Computed values

Formula & Symmetry & System & Theory & Remark & Isotropic ²⁷Al hyperfine coupling a [MHz] & Axial ²⁷Al hyperfine coupling b (A∥ = a + 2b) [MHz] \\
\hline
α-Al₂O₃ & No. 167 & Ca_{Al}-Si_{Al} associate, charge +1, spin 1/2, about C1 symmetry, nucleus: Al with 6 O at 1.80 to 2.18 Å, 2.18 Å from the atom with the most spin & DD-PBE0 on HSE06 geometries & the isotropic part lacks core polarization & -26.2 & 0.55 \\
AlN & - & Mg_{Al}-Si_{Al} associate, charge +1, spin 1/2, about C1 symmetry, nucleus: Al with 4 N at 1.86 to 1.91 Å, 1.9 Å from the atom with the most spin & HSE06 & the isotropic part lacks core polarization & -27.8 & 1.26 \\